{"formula": "C₂H₁₀F₁₀N₂Np₂", "sg": "#15", "xc": "r2SCAN+rVV10 and HSE06", "strongest IR peak position [cm-1]": 3261, "integrated molar absorption coefficient of the strongest IR band [km/mol]": 2124, "total infrared intensity [km/mol]": 12656, "frequency of the highest polar LO mode [cm-1]": 3312}
{"formula": "rock-salt CdS", "sg": "#225", "xc": "DFT (r2SCAN)", "strongest IR peak position [cm-1]": 138, "integrated molar absorption coefficient of the strongest IR band [km/mol]": 982, "total infrared intensity [km/mol]": 982, "frequency of the highest polar LO mode [cm-1]": 268, "lab value": "CdS (P63mc): zone-centre LO phonon = 305 cm⁻¹ (bulk value, Raman)"}
{"formula": "Li₂TeS₃", "sg": "#14", "xc": "DFT (r2SCAN)", "strongest IR peak position [cm-1]": 311, "integrated molar absorption coefficient of the strongest IR band [km/mol]": 513, "total infrared intensity [km/mol]": 2782, "frequency of the highest polar LO mode [cm-1]": 389}
{"formula": "LiSr2ReN4", "sg": "P21/m", "xc": "DFT (r2SCAN)", "strongest IR peak position [cm-1]": 758, "integrated molar absorption coefficient of the strongest IR band [km/mol]": 1435, "total infrared intensity [km/mol]": 6404, "frequency of the highest polar LO mode [cm-1]": 980}